DFT results

When cubic Cr4 Li1 Ni1 S8 in F-43m is calculated with r2SCAN, the max. atomic moment is 2.66 μB and the saturation magnetic polarisation J_s is 0.43 T.
When cubic Ce1 Co4 Mn1 in F-43m is calculated with r2SCAN, the max. atomic moment is 3.96 μB, the saturation magnetic polarisation J_s is 1.25 T and the absolute value of the spin polarization at E_F is 84 %.
We ran r2SCAN on tetragonal Mn1 Sc1 in P4/mmm (remark: the magnetic order is undecided) and found that its max. atomic moment is 3.96 μB, its saturation magnetic polarisation J_s is 0.00 T, its absolute value of the spin polarization at E_F is 0.00 % and its energetic preference for ferromagnetism over the lowest-lying alternative ordering is -3.5 meV per magnetic atom.
We ran r2SCAN+rVV10 on rhombohedral C1 La1 Th1 in R3m and found that its max. atomic moment is 0.11 μB, its saturation magnetic polarisation J_s is 0.10 T and its absolute value of the spin polarization at E_F is 8 %.